Within DFT-PBE, a Pt substitutional on Ir (Pt_Ir) in C15 ScIr₂ (25% Pt) is found to have a density of states within about 0.4 eV of the Fermi level of 0.847 states/eV per atom. Within revPBE, a MoSi₃C₄(11-20) slab (No. 156) (7.7 Å film) (remark: doubtful: it includes the strain energy of another functional's geometry) is found to have a surface energy of 2.26 J/m². Within PBE+D3(BJ), a slab cut parallel to the (11-20) plane of InGaNAs (about 8 Å thick (on the ordered crystal's own axes), with Sb for the outermost As) is found to have an ionization energy of 4.84 eV. A neutral F interstitial in WZrSb2Cl2 (P-6m2) (24-atom cell) was studied in TPSS, where its density of states within about 0.4 eV of the Fermi level equals 0.454 states/eV per atom. A two-dimensional structure of HfSe₂ (hafnium selenide) was studied in DFT (LDA), where its electron affinity equals 5.21 eV. a SiSn(0001) slab (No. 166) (13.7 Å film, hydrogen-capped) was studied in DFT-PBEsol, where its electron affinity equals 3.96 eV. a beta-NaFeO2-type ZnGeN₂(010) slab (9.7 Å film) was studied in DFT-PBEsol, where its electron affinity equals 4.54 eV. Within AM05, SiGeO4 (P63) is found to have an electron effective mass of 0.56 electron masses. Within DFT (LDA), BaFe₂PbO₆ (barium iron lead oxide) (No. 123) is found to have a density of states within about 0.4 eV of the Fermi level of 0.335 states/eV per atom, a spin polarisation near the Fermi level of -4.82 % and a largest spin moment on one atom of 2.705 μB. Within DFT-PBE, the (10-10) surface plane of HfTaC₂ (hafnium tantalum carbide) (No. 166) (5.6 Å film) is found to have a density of states within about 0.2 eV of the Fermi level of 0.558 states/eV per atom. The (010) surface plane of Nb₂Se₃ (niobium selenide) (No. 11) (6.9 Å film) was studied in DFT (LDA), where its density of states within about 0.2 eV of the Fermi level equals 0.453 states/eV per atom. Within DFT-r2SCAN, a PbSnSeTe(11-20) slab (No. 160) (6.6 Å film) is found to have an electron affinity of 3.99 eV. Within PET-OMat-S (machine-learned potential), an intermetallic PtPb₄(100) slab (No. 125) (13.4 Å film) is found to have a surface energy of 0.52 J/m². Within DFT-PBEsol, the (11-20) surface of WMo6 (R-3) (5.9 Å film) is found to have a mean distance to the nearest neighbour of 2.584 Å, a distance between the film's outermost nuclei of 4.737 Å and a shortest distance between two atoms of 2.571 Å. Within DFT (LDA), a neutral Zn-on-P antisite in LiZnPS4 (I-4) (35-atom cell, from the pure elements) is found to have a formation energy of 3.46 eV. Within DFT-PBE, a neutral Ti-on-V antisite in TiVCo2Si2 (Pmn21) (24-atom cell, from the pure elements) is found to have a formation energy of -0.67 eV. A neutral Y-on-Ga antisite in YScGaN3 (P3m1) (24-atom cell, from the pure elements) was studied in DFT-r2SCAN, where its formation energy equals -2.56 eV. In experiments on Fe (Im-3m), the work function is 4.67 eV. a hcp Fe(11-20) slab (6.1 Å film) was studied in PW91 (remark: doubtful), where its work function equals 4.50 eV. Measurements on TiTe2 (P-3m1) find a formation enthalpy of -50.9 kcal/mol. Within PET-OMat-S (machine-learned potential), TiTe₂ (titanium telluride) (No. 227) is found to have a formation energy of -0.67 eV per atom. luzonite-type InGa₃P₄ was studied in MACE-MPA-0 (machine-learned potential), where its bulk modulus equals 78 GPa. The (100) surface plane of SrAuSi₃ (strontium gold silicide) (No. 107) (4.4 Å film) was studied in DFT-r2SCAN, where its mean distance to the nearest neighbour equals 2.654 Å, its distance between the film's outermost nuclei equals 2.644 Å and its shortest distance between two atoms equals 2.464 Å. A neutral Si-on-Ru antisite defect (Si_Ru) in B2 SiRu (32-atom cell) was studied in DFT-PBEsol, where its density of states within about 0.4 eV of the Fermi level equals 0.256 states/eV per atom. A (110) film of CoFe (about 10 Å thick, with Pd for the outermost Fe) was studied in DFT-r2SCAN, where its density of states within about 0.2 eV of the Fermi level equals 0.651 states/eV per atom, its spin polarisation near the Fermi level equals -59.14 % and its largest spin moment on one atom equals 2.996 μB. a W(111) slab (No. 229) (4.6 Å film) was studied in AM05 (remark: doubtful), where its density of states at the Fermi level equals 0.627 states/eV per atom.